Simulation summary

[PET-OMat-S (machine-learned potential)] Sn2PbBi2 (space group I4/mmm): heat of formation = 0.10 eV/atom
[MACE-MPA-0 (machine-learned potential)] RuCo3NiAg3 (space group P1), P1 chemical order, 43% hetero-pairs: heat of formation = 0.33 eV/atom
[GGA-PBEsol] ZrRuSi (space group Pnma): heat of formation = -0.96 eV/atom
[r²SCAN] La2TiNiO6 (space group R-3): heat of formation = -3.26 eV/atom
[r²SCAN] HgGa4As4S (space group R3m): heat of formation = -0.43 eV/atom
[PET-OMat-S (machine-learned potential)] HfPdAs (space group P-62m): heat of formation = -0.78 eV/atom
[r²SCAN+rVV10] SrCaIr2Al6 (space group Amm2): heat of formation = -0.54 eV/atom
[vdW-DF2] Ca3Sn2GeF18 (space group R32) (remark: doubtful: it includes the strain energy of another functional's geometry): heat of formation = -3.20 eV/atom
[r²SCAN+rVV10] VSn2S6 (space group R-3): heat of formation = -0.67 eV/atom
[MACE-MPA-0 (machine-learned potential)] Pt2Pd3 (space group I4/mmm): heat of formation = -0.03 eV/atom
[HSE] Rb2KAu3Sb2 (space group R-3m) (remark: doubtful: it includes the strain energy of another functional's geometry): heat of formation = -0.49 eV/atom
[BEEF-vdW] Nb2Sn (space group P6_3/mmc) (remark: doubtful: it includes the strain energy of another functional's geometry): heat of formation = 0.02 eV/atom
[r²SCAN] Mn3Fe2Ni (space group P3m1): heat of formation = 0.13 eV/atom
[GGA-PBEsol] Pd7Ge3Si (space group P-6m2): heat of formation = -0.44 eV/atom
[PET-OMat-S (machine-learned potential)] ZrSeTe (space group P1) (remark: doubtful: it includes the strain energy of another functional's geometry): heat of formation = -1.12 eV/atom
[PET-OMat-S (machine-learned potential)] PbCd4Se5 (space group R3m): heat of formation = -0.57 eV/atom